Simulation summary

Compound & Symmetry & Case & experimental value & Functional & Remark & Result \\
\hline
LuPb$_2$ & I4/mmm & (101) surface, thickness t = 7.3 Å & - & MS-B86bl & doubtful: it includes the strain energy of another functional's geometry & γ$_{surf}$ 0.67 J m-2 \\
vacancy-ordered double perovskite Cl$_6$HfRb$_2$ & Fm$\bar{3}$m & Sc-for-Hf substitution (ScHf), sublattice concentration 1/4 & - & BLYP & doubtful & net spin magnetization integrated over the cell 0.403 Bohr magnetons; highest spin moment of any atom 0.048 Bohr magnetons \\
Co$_3$NiRh$_2$ & P3m1 & (11$\bar{2}$0) surface, thickness t = 5.1 Å & - & vdW-DF-cx & doubtful: it includes the strain energy of another functional's geometry & γ$_{surf}$ 3.12 J m-2 \\
Zr2PbC & P63/mmc & neutral Pb vacancy, 32-atom cell, from the pure elements & - & r2SCAN & doubtful & E$_{form}$ 1.97 eV \\
La2ScInO6 & P21/c & (010) surface, 8.5 Å film & - & LDA & doubtful: it includes the strain energy of another functional's geometry & γ$_{surf}$ 1.41 J m-2 \\
Al$_4$Cu$_2$Ir$_2$Ru & I$\bar{4}$m2 & (100) surface, thickness t = 4.0 Å & - & optB88-vdW & - & electron affinity 4.61 eV \\
Br$_2$Cl$_4$K$_2$Mn & I4/mmm & (101) surface, thickness t = 22.6 Å & - & HSE06 & - & valence band maximum below the vacuum level 7.28 eV \\
AsNb$_3$Te$_3$ & P6$_3$/m & I-for-Te substitution (ITe), sublattice concentration 1/18 & - & PET-OMAD-S (machine-learned potential) & - & energy of substitution 0.26 eV \\
TiNiSb & F-43m & Cu substituting for Ni, 1 in 8 & - & LDA & - & near-Fermi-level density of states (DOS, window half-width ≈ 0.4 eV) 1.317 states/eV per atom \\
MoSe$_4$V & Pmma & - & - & GAM & - & near-Fermi-level density of states (DOS, window half-width ≈ 0.4 eV) 0.509 states/eV per atom; spin polarization near E$_F$ -20.68 %; highest spin moment of any atom 0.797 Bohr magnetons \\
Ca4Ir & Pm-3m & Au substituting for Ir, 1 in 8 & - & r2SCAN & - & energy of substitution -1.00 eV \\
Ca3Zn & Pnma & (010) surface, 9.9 Å film & - & HSE06 & - & calculated band gap 0.00 eV \\
CSi & Amm2 & (010) surface, thickness t = 15.7 Å & CSi (hexagonal, P63mc): mean surface energy = 3 J/m² & r2SCAN & - & γ$_{surf}$ 2.49 J m-2 \\
CoTa & Cmcm & (010) surface, thickness t = 12.4 Å & - & SOGGA & - & calculated band gap 0.00 eV \\
C$_4$NiSc$_3$ & Immm & - & - & MACE-MPA-0 (machine-learned potential) & - & E$_f$ -0.50 eV per atom \\
Nb$_2$TaTiZn$_{12}$ & I4/mmm & - & - & SevenNet-0 (machine-learned potential) & - & polycrystalline transverse sound velocity 1.935 km/s; Debye temperature from elastic constants 262.3 K \\
MnCo2Sn & Fm-3m & Ga substituting for Sn, 12.5% Ga & - & LDA & - & near-Fermi-level density of states (DOS, window half-width ≈ 0.4 eV) 0.544 states/eV per atom; spin polarization near E$_F$ 35.43 %; net spin magnetization integrated over the cell 39.1 Bohr magnetons; highest spin moment of any atom 3.207 Bohr magnetons \\
N$_2$NaTa & I$\bar{4}$2d & (110) surface, thickness t = 11.3 Å & - & TASK & - & calculated band gap 2.42 eV \\
CoS$_4$Ti$_2$ & C2/m & (100) surface, thickness t = 16.4 Å & - & r2SCAN & doubtful & work function 3.28 eV \\
HfLi$_4$Pb$_4$Rh$_4$Ti$_3$ & P$\bar{4}$3m & - & - & r2SCAN & - & E$_{onset}$ (α = 10 μm⁻¹) 1.545 eV; reflectance at 589 nm 55.86 %; 589 nm refractive index 5.064; k (589 nm) 3.019; 193 nm refractive index 1.332; k (193 nm) 2.206 \\
Sc2MoGa5 & I4mm & Y substituting for Sc, 1 in 8 & - & HSEsol & - & near-Fermi-level density of states (DOS, window half-width ≈ 0.4 eV) 0.327 states/eV per atom \\
6R-Se$_2$Ta & - & Au-for-Ta substitution (AuTa) (site 1 of 2), sublattice concentration 1/8 & - & r2SCAN+D3(BJ) & - & unit-cell parameter a 3.500 Å; c lattice constant 37.91 Å; average of the 6 shortest interatomic distances from the doping site 2.683 Å; volume change per atom 1.929 % \\
SrSeO3 & Pnma & - & - & r2SCAN & - & unit-cell parameter a 12.52 Å; b-axis length 5.476 Å; c lattice constant 4.469 Å \\
Ta3W4Mo & P4/mmm & (110) surface, 4.5 Å film & - & HSE06 & - & work function 4.72 eV \\